Relaxed structures from a DFT study of gaseous W(CO)4(NMe3); name: tetracarbonyl(trimethylamine)tungsten

They can include metastable forms and fragments. An ion may have rearranged or come apart. Learned potentials proposed many of the starting structures.

The neutral form of W(CO)4(NMe3) (7 C, 9 H, 1 N, 4 O and 1 W atoms, singlet), relaxed in ωB97X-D3(BJ):
22
pbc="F F F"
W 1.216 -0.142 -0.47
C 1.331 1.753 -1.216
O 1.479 2.777 -1.716
C 1.157 -0.741 -2.307
O 1.079 -1.101 -3.408
C 1.37 -2.11 0.043
O 1.541 -3.23 0.241
C 3.182 -0.167 -0.608
O 4.337 -0.168 -0.649
C -0.408 0.586 1.813
N -0.859 0.148 0.48
C -1.659 -1.087 0.591
C -1.679 1.198 -0.153
H 0.203 -0.207 2.273
H 0.196 1.503 1.713
H -1.257 0.803 2.485
H -1.896 -1.453 -0.416
H -1.082 -1.858 1.117
H -2.598 -0.895 1.142
H -2.619 1.351 0.41
H -1.916 0.899 -1.182
H -1.119 2.141 -0.183

The cation of W(CO)4(NMe3) (7 C, 9 H, 1 N, 4 O and 1 W atoms, charge +1, doublet), relaxed in ωB97X-D3(BJ):
22
pbc="F F F"
W 1.115 -0.136 -0.533
C 1.038 1.768 -1.328
O 1.053 2.798 -1.809
C 1.306 -0.832 -2.418
O 1.396 -1.225 -3.482
C 1.292 -2.062 0.191
O 1.441 -3.128 0.557
C 3.146 0.067 -0.403
O 4.268 0.203 -0.283
C -0.16 0.409 1.635
N -0.891 0.096 0.389
C -1.752 -1.106 0.524
C -1.73 1.239 -0.059
H -0.135 -0.445 2.32
H 0.914 0.716 1.422
H -0.566 1.291 2.149
H -2.153 -1.365 -0.465
H -1.171 -1.953 0.906
H -2.59 -0.901 1.21
H -2.603 1.35 0.604
H -2.074 1.05 -1.084
H -1.146 2.166 -0.041

The anion of W(CO)4(NMe3) (7 C, 9 H, 1 N, 4 O and 1 W atoms, charge -1, doublet), relaxed in ωB97X-D3(BJ):
22
pbc="F F F"
W 1.394 -0.13 -0.459
C 1.525 1.858 -0.812
O 1.646 3.008 -1.012
C 0.745 -0.718 -2.181
O 0.36 -1.079 -3.234
C 1.58 -1.93 0.445
O 1.731 -2.969 0.97
C 3.214 -0.332 -1.146
O 4.296 -0.459 -1.575
C -0.649 0.602 1.874
N -0.779 0.15 0.483
C -1.505 -1.128 0.444
C -1.533 1.146 -0.292
H -0.076 -0.142 2.444
H -0.095 1.55 1.895
H -1.645 0.744 2.345
H -1.555 -1.483 -0.593
H -0.966 -1.877 1.037
H -2.532 -1.01 0.849
H -2.56 1.264 0.111
H -1.58 0.825 -1.341
H -1.015 2.113 -0.253

The neutral form of W(CO)3(NMe3) (6 C, 9 H, 1 N, 3 O and 1 W atoms, singlet), relaxed in ωB97X-D3(BJ):
20
pbc="F F F"
W -0.27 1.01 -0.666
C -0.612 2.932 -0.723
O -0.81 4.076 -0.705
C 0.82 1.291 -2.227
O 1.481 1.434 -3.174
C -1.769 0.844 -1.862
O -2.669 0.718 -2.588
C 1.413 -0.112 1.05
N 0.214 -0.79 0.541
C 0.414 -2.203 0.22
C -0.957 -0.525 1.387
H 1.573 -0.29 2.128
H 1.318 1.003 0.942
H 2.292 -0.428 0.477
H -0.498 -2.592 -0.252
H 0.646 -2.795 1.124
H 1.239 -2.289 -0.5
H -0.751 -0.694 2.459
H -1.802 -1.142 1.06
H -1.271 0.552 1.309

The cation of W(CO)3(NMe3) (6 C, 9 H, 1 N, 3 O and 1 W atoms, charge +1, doublet), relaxed in ωB97X-D3(BJ):
20
pbc="F F F"
W -0.442 0.649 -0.942
C -1.792 1.411 -2.277
O -2.573 1.818 -2.997
C -0.081 2.519 -0.486
O 0.171 3.602 -0.211
C 1.019 0.982 -2.228
O 1.888 1.196 -2.938
C 1.453 -0.63 1.499
N 0.23 -0.608 0.677
C 0.037 -1.801 -0.169
C -1.003 -0.298 1.426
H 1.412 -1.442 2.243
H 1.553 0.337 2.008
H 2.319 -0.774 0.84
H -0.69 -1.58 -1.005
H -0.423 -2.639 0.379
H 0.988 -2.112 -0.618
H -1.433 -1.185 1.917
H -1.815 0.059 0.726
H -0.818 0.497 2.158

The anion of W(CO)3(NMe3) (6 C, 9 H, 1 N, 3 O and 1 W atoms, charge -1, doublet), relaxed in ωB97X-D3(BJ):
20
pbc="F F F"
W -0.845 0.305 -1.329
C -0.762 2.147 -0.831
O -0.721 3.283 -0.502
C 0.83 0.667 -2.173
O 1.876 0.867 -2.69
C -1.742 0.837 -2.979
O -2.251 1.193 -3.973
C 1.206 0.311 1.074
N 0.071 -0.532 0.669
C 0.534 -1.907 0.445
C -0.957 -0.509 1.717
H 1.657 -0.064 2.017
H 0.861 1.343 1.214
H 1.961 0.312 0.278
H -0.317 -2.525 0.125
H 0.985 -2.332 1.366
H 1.285 -1.906 -0.358
H -0.556 -0.889 2.68
H -1.809 -1.126 1.398
H -1.308 0.524 1.853
